Calculated properties

We ran DFT (PBE) on a neutral vacancy on the silicon sublattice (site 1 of 2) in PtPdSi2 (P21/m) (calculated in a cell of 32 atoms) and found that its average outward displacement of the defect's nearest neighbors is 0.010 Å and its maximum host-atom displacement Δr_max is 0.084 Å. When an arsenic substitutional on phosphorus in CsMn2P2 (I4/mmm) (1 of 10 replaced) is calculated with DFT (PBE), the DOS near E_F (about ±0.4 eV) is 0.675 states/eV per atom, the spin polarization near the Fermi level is -60.68 %, the net spin magnetization integrated over the cell is 18.31 μ_B and the max. atomic spin moment m_s is 1.903 μ_B. We ran DFT (PBE) on a (101) slab of KFe2As2 (I4/mmm) (7.2 Å thick film) and found that its DOS near E_F (about ±0.2 eV) is 0.750 states/eV per atom, its spin polarization near the Fermi level is -49.97 % and its max. atomic spin moment m_s is 2.255 μ_B. When the (11-20) surface of GaAlNP (R3m) (7.1 Å film) is calculated with DFT-LDA, the calculated E_g (direct) is 0.990 eV. When the (110) surface of TiMg (Pm-3m) (9.4 Å film) is calculated with DFT (PBEsol), the WF is 3.65 eV. We ran DFT (PBE) on a neutral Sn vacancy (site 1 of 2) in Sn3SiO8 (C2/m) (36-atom cell) and found that its average outward displacement of the defect's nearest neighbors is 0.078 Å and its maximum host-atom displacement Δr_max is 0.383 Å. When ordered Ta0.5Nb0.5N (P31m) is calculated with DFT (PBE), the DOS near E_F (about ±0.4 eV) is 0.120 states/eV per atom. When RuOs3GeSn3 (P1) is calculated with AM05, the formation energy referenced to the R3 phases of Ru4GeSn3 and Os4GeSn3 is -5.906 meV/atom. We ran DFT (PBE) on a (110) slab of CaF2-type nickel disilicide (9.6 Å thick film) and found that its WF is 4.76 eV. Experiment gives NiSi2 (Fm-3m) a work function of 5.03 eV. We ran DFT (PBEsol) on a neutral vacancy on the indium sublattice (next to 1 P and 3 Sb) in ordered InP0.25Sb0.75 (Pmm2) (32-atom simulation cell, with respect to the elemental phases) (remark: doubtful) and found that its formation energy E_f is 2.12 eV. We ran MS2 on neutral tantalum on the tungsten site in Ta3WN4 (P-6m2) (calculated in a cell of 32 atoms) and found that its DOS near E_F (about ±0.4 eV) is 0.217 states/eV per atom. We ran DFT-LDA on HfGeSi4N8 (R3m) and found that its mass density is 6.082 g/cc, its mean nearest-neighbour distance is 1.852 Å, its lattice parameter a is 5.656 Å, its unit cell dimension c is 14.06 Å, its mean Ge–neighbor distance (4 nearest neighbors) is 1.876 Å and its mean Hf–neighbor distance (4 nearest neighbors) is 2.063 Å. When ScIn3Ga2Al2O12 (R3) is calculated with PW91 (remark: doubtful: it includes the strain energy of another functional's geometry), the formation energy referenced to the R3 phases of In2GaAlO6 and Sc2GaAlO6 is 2.488 meV/atom. When Be3ZnO4 (Amm2) is calculated with DFT (PBEsol), the average volume per atom is 8.4 Å3/atom. When a (0001) slab of Ti (titanium) (P6/mmm) (4.7 Å thick film) is calculated with MACE-MPA-0 (machine-learned potential), the surface energy σ is 2.33 J/m². Experiment gives Ti (phase not stated) a mean surface energy of 1.69 J/m² (at the melting point). When Pb2Sb3AsO12 (P312) is calculated with DFT (PBEsol), the mass density is 6.829 g/cc, the mean nearest-neighbour distance is 2.009 Å, the lattice parameter a is 5.222 Å, the unit cell dimension c is 10.78 Å, the mean As–neighbor distance (6 nearest neighbors) is 1.881 Å and the mean Sb–neighbor distance (6 nearest neighbors) is 1.996 Å. We ran r2SCAN meta-GGA on Cs3VCr2F12 (Amm2) and found that its magnetization M is 0.44 μB/atom. We ran r2SCAN meta-GGA on Pb2MoWO8 (I-4) and found that its average electron effective mass is 1.32 m0. We ran DFT (PBE) on the (0001) surface of PtAu2Cu9 (P-3m1) (6.4 Å film) and found that its WF is 4.83 eV. We ran rev-vdW-DF2 on a neutral vacancy on the selenium sublattice in TaNbS3Se (P3m1) (calculated in a cell of 24 atoms) (remark: doubtful) and found that its DOS near E_F (about ±0.4 eV) is 0.533 states/eV per atom. When a 2D slab of MnBi2Se2Te2 (R-3m) (2L) is calculated with DFT-LDA, the E_vac − E_CBM is 4.18 eV. We ran PET-MAD-S 1.6 (machine-learned potential) on a (010) slab of GeSi3C3Sn (Cm) (3.4 Å thick film) and found that its surface energy σ is 1.63 J/m². We ran DFT (PBE) on ordered Sc0.8Al0.2N (C2/m) (remark: doubtful: the gap is so narrow that the bands may be inverted) and found that its m_h* (harmonic average over directions) is 0.389 m0. When Pr2O3 (P-3m1) is calculated with DFT (PBEsol), the ΔH_f is -3.44 eV/atom. In experiments on it, the formation enthalpy is -1823.4 kJ/mol (hexagonal, 298 K). We ran r2SCAN meta-GGA on a chlorine substitutional on oxygen (site 2 of 4) in Ga2Al2SnO8 (C2/m) (4.17% Cl-doped) and found that its lattice parameter a is 12.06 Å, its b is 3.085 Å, its unit cell dimension c is 9.497 Å, its doped-site bond distance d_avg, averaged over the 3 nearest neighbours is 2.424 Å and its lattice volume change on a per-atom basis is 4.798 %. When a zinc substitutional on copper in TiPtCuAl3 (Amm2) (25% Zn-doped) is calculated with rev-vdW-DF2, the DOS near E_F (about ±0.4 eV) is 0.474 states/eV per atom. When a (100) slab of rutile iridium dioxide (11.2 Å thick film) is calculated with vdW-DF-cx, the DOS near E_F (about ±0.2 eV) is 0.797 states/eV per atom. We ran AM05 on neutral copper on the magnesium site in C15 MgCu2 (24-atom supercell, Cu-rich conditions) (remark: doubtful: it includes the strain energy of another functional's geometry) and found that its formation energy E_f is 0.74 eV. We ran PBE+D3(BJ) on a 2D slab of Hf2ZrSe6 (P-31m) (2L) and found that its IP is 5.45 eV. When a (110) slab of TiNbGe4 (F222) (6.6 Å thick film) is calculated with DFT (PBE), the WF is 4.34 eV. When a (11-20) slab of ordered Cd0.4Zn0.6S (R3m) (5.9 Å thick film) is calculated with DFT (PBEsol), the E_vac − E_CBM is 3.85 eV. We ran r2SCAN meta-GGA on a neutral vacancy on the oxygen sublattice (site 2 of 8) in SiO2 (silicon dioxide) (P1) (24-atom supercell, O-rich conditions) and found that its formation energy E_f is 6.02 eV.